Calculated properties

| Crystal | Space group | System | Theory | Remark | Result |
|---|---|---|---|---|---|
| ZnGeAsP | Cc, No. 9 | As vacancy | HSE06 | further charges may be stable | transition level above valence band (+1/0) 0.28 eV; transition level below conduction band (+1/0) 1.33 eV; transition level above valence band (0/-1) 0.61 eV; transition level below conduction band (0/-1) 1.00 eV |
| double perovskite lanthanum magnesium titanate | - | Ti vacancy | r2SCAN with HSE06 band edges | further charges may be stable | transition level above valence band (+3/+2) 1.08 eV; transition level below conduction band (+3/+2) 3.86 eV; transition level above valence band (+2/0) 1.17 eV; transition level below conduction band (+2/0) 3.77 eV; transition level above valence band (0/-2) 1.48 eV; transition level below conduction band (0/-2) 3.47 eV |
| orthorhombic perovskite calcium zirconium oxide | - | interstitial H atom | r2SCAN with HSE06 band edges | - | transition level above valence band (+1/-1) 4.22 eV; transition level below conduction band (+1/-1) 1.42 eV |
| BaZnF4 | Cmc21 | Zn on Ba's site | r2SCAN with HSE06 band edges | - | transition level above valence band (0/-2) 5.81 eV; transition level below conduction band (0/-2) 1.32 eV |
| CaAgP | P-62m, No. 189 | Sr replacing Ag | HSE06 | - | transition level above valence band (+1/0) 0.15 eV; transition level below conduction band (+1/0) 0.00 eV |
| wolframite-type magnesium molybdate | - | F replacing O, Wyckoff site 4g, x = 0.28, y = 0.39, z = 0.06 | r2SCAN with HSE06 band edges | further charges may be stable | transition level above valence band (+1/0) 2.91 eV; transition level below conduction band (+1/0) 1.03 eV |
| sapphire (aluminium oxide) | - | Ti replacing Al complexed with Y replacing Al | HSE06 | - | transition level above valence band (+2/+1) 0.13 eV; transition level below conduction band (+2/+1) 7.98 eV; transition level above valence band (+1/0) 4.18 eV; transition level below conduction band (+1/0) 3.93 eV; transition level above valence band (0/-1) 6.03 eV; transition level below conduction band (0/-1) 2.08 eV |
| Zr(PO4)F | C2/c, No. 15 | antisite F on the O sublattice, 8f lattice site located at 0.16, 0.01, 0.41 | DD-RSH-CAM | - | transition level above valence band (+1/-1) 6.40 eV; transition level below conduction band (+1/-1) 2.28 eV |
| ScInO3 | R-3, No. 148 | Sc vacancy | HSE06 | - | transition level above valence band (-1/-3) 1.84 eV; transition level below conduction band (-1/-3) 3.04 eV |
| α-gallium orthophosphate | - | interstitial Ga | r2SCAN with HSE06 band edges | further charges may be stable | transition level above valence band (+3/+1) 2.52 eV; transition level below conduction band (+3/+1) 4.17 eV |
| clinocervantite (antimony(III,V) oxide) | - | C replacing O, 8f lattice site located at 0.19, 0.45, 0.68 | HSE06 | further charges may be stable | transition level above valence band (-1/-2) 2.22 eV; transition level below conduction band (-1/-2) 1.29 eV |
| Mg3SeS2 | Immm, No. 71 | Li replacing Mg, crystallographic site 2a located at 0, 0, 0 | r2SCAN with HSE06 band edges | further charges may be stable | transition level above valence band (0/-1) 0.43 eV; transition level below conduction band (0/-1) 2.79 eV |